Q: What does r2SCAN, for the best-conducting or the mean polarisation give for MgTiON (P4/mmm)?
A: The lowest plasmon energy ħω_p (highest-conductivity or averaged polarization) is 2.37 eV.

Q: What does r²SCAN give for LiCuF4 (P21/c)?
A: The K_0 is 67 GPa.

Task: estimate the r²SCAN result for K2Se5 (C2/m).
Answer: K_0 24 GPa

Task: estimate the r2SCAN's bands fitted to HSE06's (with spin-orbit coupling) result for Mg3ZnSb4 (P21) (temperature: 300, bands: hse06, carriers: electrons, doping: 19).
Answer: HSE06 band gap of the underlying bands, including spin–orbit coupling 0.98 eV

Task: estimate the a fit to the RPA's screening (on r2SCAN's bands) result for Cd4SeS3 (P-43m).
Answer: screening parameter μ 1.21 Å⁻¹

Task: estimate the r²SCAN result for LiZr2Ge2 (P4/mbm).
Answer: rigidity modulus 77 GPa and Young modulus 186 GPa

Q: What does r²SCAN give for the (11-20) surface plane of Hf2Mo3Si (P63/mmc)?
A: The work function Φ is 3.7 eV.

Task: estimate the Boltzmann equation in PET-MAD, on a structure that the potential relaxed and DFT didn't result for BeInAsTe (P3m1) (temperature: 300).
Answer: mean phonon thermal conductivity κ_ph at 300 K from the Peierls-Boltzmann equation with a learned interatomic potential 14.77 W m-1 K-1, κ_ph at 300 K along the most thermally conductive direction, from the BTE using a machine learning potential (MLP) 16.53 W m-1 K-1, κ_L along the lowest-κ direction at 300 K (MLIP, BTE) 11.24 W m-1 K-1, κ_L,max/κ_L,min at 300 K (MLIP, BTE) 1.47, orientation-averaged phonon thermal conductivity at 300 K excluding phonon-isotope scattering (BTE with MLIP force constants) 15.46 W m-1 K-1 and κ_C/(κ_P + κ_C) at 300 K (phonon BTE, ML potential) 1.11 %

Task: estimate the r2SCAN+rVV10 result for P2S3 (P2/c).
Answer: computed bandgap energy 2.1 eV

Task: estimate the G0W0 from r2SCAN result for spinel Ni2GeO4 (start: r²SCAN).
Answer: QP gap E_g from r2SCAN-based G0W0 3.65 eV, minimum spin-conserving direct band gap (r2SCAN+G0W0) 3.65 eV, spin splitting of the conduction band edge (r2SCAN+G0W0) 0.00 eV and VBM spin splitting from G0W0 with an r2SCAN starting point 0.00 eV

Q: What does r²SCAN give for CuPS (Pnma)?
A: The mass density is 4.05 g/cm3, the formation energy ΔE_cp relative to the most competing phases is 3 meV atom⁻¹, the cohesive energy of the solid is 3.71 eV per atom and the total density of states (TDOS) at E_F is 0.04 per eV per atom.

Task: estimate the HSE result for LaHS (P-6m2).
Answer: computed bandgap energy 2.9 eV